{"compound": "RbICl", "space_group": "Cm, No. 8", "method": "HISS", "volume [Å³ per atom]": 46.6}
{"compound": "YCuMo2O8", "space_group": "P-1, No. 2", "method": "DFT-HSE06", "calculated band gap [eV]": 2.07}
{"compound": "Pb3Ta2O8", "space_group": "R-3m, No. 166", "system": "same cell size and shape as Ba3Ta2O8", "method": "DFT-PBEsol", "lowest optical phonon at the zone centre (negative if imaginary) [cm⁻¹]": -55.71}
{"compound": "Lu2BiSbO6", "space_group": "R3, No. 146", "method": "rev-vdW-DF2", "calculated band gap [eV]": 3.18}
{"compound": "YO2", "space_group": "Immm", "method": "DFT-r2SCAN", "density [g/cm³]": 4.957, "mean distance to the nearest neighbour [Å]": 1.977, "lattice constant a [Å]": 3.444, "lattice constant b [Å]": 4.257, "lattice constant c [Å]": 11.05, "mean distance from the Y site to its 8 nearest neighbours [Å]": 2.380}
{"compound": "ordered Zn0.8Hg0.2O", "space_group": "I4/m, No. 87", "method": "AM05", "volume [Å³ per atom]": 10.8}
{"compound": "Sc2CF2", "space_group": "P-3m1, No. 164", "method": "HSE06+D3(BJ)", "calculated band gap [eV]": 1.87}
{"compound": "CdZnGe2P4", "space_group": "I-4, No. 82", "method": "DFT-HSE06", "calculated smallest direct gap [eV]": 1.902}
{"compound": "BePb4SSe4", "space_group": "R3m", "method": "optB88-vdW", "mean electron effective mass [electron masses]": 0.69}
{"compound": "V2Te", "space_group": "P4/nmm", "method": "vdW-DF3-opt2", "density of states within about 0.2 eV of the Fermi level [states/eV per atom]": 0.876, "shear modulus (Hill average) [GPa]": 27.28, "Young's modulus (Hill average) [GPa]": 72.26, "elastic constant C11 [GPa]": 162.0, "elastic constant C12 [GPa]": 86.00, "elastic constant C13 [GPa]": 25.34}
{"compound": "Ti4AlGeN2", "space_group": "P-6m2", "method": "DFT-HSE06", "remark": "doubtful: it includes the strain energy of another functional's geometry", "formation energy [eV per atom]": -1.27}
{"compound": "copper(II) fluoride", "space_group": "Cmce, No. 64", "method": "HSE06+D3(BJ)", "net magnetic moment [μB per atom]": 0.33}
{"compound": "Ag2CdSnSTe3", "space_group": "Cm, No. 8", "method": "DFT-PBEsol", "remark": "without LO-TO splitting", "highest zone-center phonon frequency [cm⁻¹]": 287}
{"compound": "Cd2HgZnSe4", "space_group": "P3m1", "method": "DFT-HSE06", "calculated smallest direct gap [eV]": 1.040}
{"compound": "dinickel boride", "space_group": "I4/mcm, No. 140", "system": "(001) in-plane biaxial strain of +1%", "method": "LAK", "density of states within about 0.2 eV of the Fermi level [states/eV per atom]": 0.614}
{"compound": "TiPtHg", "space_group": "P4/nmm", "method": "DFT-HSE06", "volume [Å³ per atom]": 17.8}